Crystal, Symmetry, Case, Method, Remark, Result
In2CuAgSe4, "I-4, No. 82", strained +4.5% in shear between [001] and [100], LDA, without LO-TO splitting, highest optical phonon frequency at Γ 219 cm⁻¹
TiAl2MgO6, "R-3, No. 148", -, GGA-PBEsol, -, static refractive index n(0) averaged over directions 1.970; double refraction (n_e − n_o) -0.309
ordered LiIn0.75Ga0.25, "P4/mmm, No. 123", -, HSE, doubtful, DOS near E_F (about ±0.2 eV) 0.249 states/eV per atom
spinel MgGa2O4, Fd-3m, -, r²SCAN, -, heat of formation -2.41 eV/atom
AgAu, "I4_1/amd, No. 141", -, MS1, -, calculated band gap 0.00 eV
PdRb2OSe, "Imm2, No. 44", -, GGA-PBEsol, -, lowest Γ-point phonon frequency excluding acoustic modes (imaginary reported as negative) 49.78 cm⁻¹
ordered CdS0.2Se0.2Te0.6, "R3m, No. 160", -, SCAN+rVV10, -, heat of formation -0.52 eV/atom
Zr3ScC, "Pm-3m, No. 221", -, HSE, -, volume per atom 19.8 Å^3/atom
Cs2SeI4, "I4/mmm, No. 139", "+2.4% biaxial strain in (001), no Poisson relaxation", DD-RSH-CAM, -, calculated band gap 3.73 eV
RuNbSi, "P-6m2, No. 187", -, PET-OMAD-S (machine-learned potential), -, lowest Γ-point phonon frequency excluding acoustic modes (imaginary reported as negative) 96.01 cm⁻¹
Ag3AuLa2, "Pmm2, No. 25", P = 3 GPa, GGA-PBEsol, -, lowest Γ-point phonon frequency excluding acoustic modes (imaginary reported as negative) 56.79 cm⁻¹
LaAlTe2, Pm, "-3.6% uniaxial strain along [001], other dimensions held", PET-OMat-S (machine-learned potential), -, lowest Γ-point phonon frequency excluding acoustic modes (imaginary reported as negative) 75.08 cm⁻¹